DFT results

Within optB88-vdW, LuScS2Br2 (Pmm2, No. 25) is found to have an electron effective mass m* of 1.61 m0.
Within rev-vdW-DF2, GaAlS3 (gallium aluminum sulfide) (Pnma, No. 62) is found to have an electron effective mass m* of 0.56 m0.
Within TPSS, wurtzite AlN (P63mc) is found to have an electron effective mass m* of 0.29 m0.
Within r2SCAN+D3(BJ), a 2D sheet of InGaSe3 (indium gallium selenide) (Cmc21, No. 36) (1 ML) is found to have an electron effective mass m* of 0.27 m0.
Within LAK, Mg2GeSe4 (I-42m, No. 121) is found to have an electron effective mass m* of 0.74 m0.
GaAl3P2Sb2 (Cm) was studied in TM, where its electron effective mass m* equals 0.24 m0.
Within HISS, VPO5 (P4/nmm) is found to have an electron effective mass m* of 2.30 m0.
Within DFT (r2SCAN), SrMg2F6 (strontium magnesium fluoride) (P-31m, No. 162) is found to have an electron effective mass m* of 0.54 m0.
Within PBEsol+D3(BJ), BaPbF6 (barium lead fluoride) (R-3, No. 148) is found to have an electron effective mass m* of 0.75 m0.
Within AM05, ordered InSn0.5Si0.5O3 (P31m, No. 157) is found to have an electron effective mass m* of 0.24 m0.
Within HLE16, Sr2CaO3 (strontium calcium oxide) (P-3m1, No. 164) is found to have an electron effective mass m* of 0.67 m0.
A 2D sheet of GeO (Imm2, No. 44) (4L) was studied in hybrid DFT (HSE06), where its electron effective mass m* equals 0.62 m0.
Zn2GaPN4 (I-4) was studied in DFT (r2SCAN), where its electron effective mass m* equals 0.29 m0.
Within DFT-PBEsol, Li4Tl2Al2Se3S5 (P1) is found to have an electron effective mass m* of 0.32 m0.
A 2D sheet of VTe2H (R3m, No. 160) (2L) was studied in HISS, where its electron effective mass m* equals 0.48 m0.
GeSe2 (P41212) was studied in DFT-PBEsol, where its electron effective mass m* equals 0.56 m0.
K2MgSnTe4 (potassium magnesium tin telluride) (I-42m, No. 121) was studied in hybrid DFT (HSE06), where its electron effective mass m* equals 0.38 m0.
Within HISS, a 2D sheet of Sn2PtS4Se2 (Cm, No. 8) (2L) (remark: doubtful) is found to have an electron effective mass m* of 1.04 m0.
RbLiSnBrCl5 (P1) was studied in DFT-PBEsol, where its electron effective mass m* equals 0.90 m0.
BiSb2GaSe6 (Cm, No. 8) was studied in rVV10, where its electron effective mass m* equals 0.28 m0.
CaMgSbI (R-3m, No. 166) was studied in DFT (LDA), where its electron effective mass m* equals 0.37 m0.
Within DFT (r2SCAN), Au2HgSiSTe2Se (Cm, No. 8) is found to have an electron effective mass m* of 0.27 m0.
ordered Mg0.5Cd0.5Se0.5Te0.5 (R3m, No. 160) was studied in hybrid DFT (HSE06), where its electron effective mass m* equals 0.16 m0.
Within DFT-PBEsol, LaZrSbO6 (P312, No. 149) is found to have an electron effective mass m* of 0.57 m0.
Within rVV10, HgGaTeI (P3m1) is found to have an electron effective mass m* of 0.13 m0.
A 2D sheet of CdI2-type CaI2 (P-3m1, No. 164) (2L) was studied in r2SCAN+D3(BJ)-ATM, where its electron effective mass m* equals 0.60 m0.
C8N4H24BrCl (P21, No. 4) was studied in DFT (LDA), where its electron effective mass m* equals 1.12 m0.
Within SOGGA, ordered FrCl0.4I0.6 (C2/m, No. 12) is found to have an electron effective mass m* of 0.31 m0.
Sr2Ca2Bi2S (I4/mmm) was studied in DFT (r2SCAN), where its electron effective mass m* equals 0.27 m0.
Within SOGGA, RbSc5Te7Se (Cm, No. 8) (remark: doubtful) is found to have an electron effective mass m* of 0.49 m0.
Within r2SCAN+D3(BJ), Ca6S2OCl6 (P-31m) is found to have an electron effective mass m* of 0.76 m0.
MgTl2SiSe4 (I-42m, No. 121) was studied in HSEsol, where its electron effective mass m* equals 0.29 m0.